{"compound": "β-Ga2O3 (C2/m) with Ta on 8.33% of the Ga sites (3.2×10²¹ cm⁻³)", "system": "periodic array of neutral dopants, site beside 6 O, at the undoped r2SCAN lattice, site symmetry m, no spin-orbit coupling", "method": "LAK on r2SCAN geometries", "remark": "not checked against measurements; dopant states pin the Fermi level, so the carrier count is an estimate", "mean energy of the lowest Ta d resonance in the majority spin channel of the conduction band relative to the VBM [eV]": 3.75, "lower edge of the lowest majority-spin Ta d band in the conduction band relative to the VBM [eV]": 3.44, "top of the lowest tantalum d level, majority spin, in the conduction band, above the valence band edge [eV]": 3.93, "occupancy of the lowest majority-spin Ta d level in the conduction band [%]": 100, "Ta character of the lowest majority spin Ta d-derived conduction-band level [%]": 76}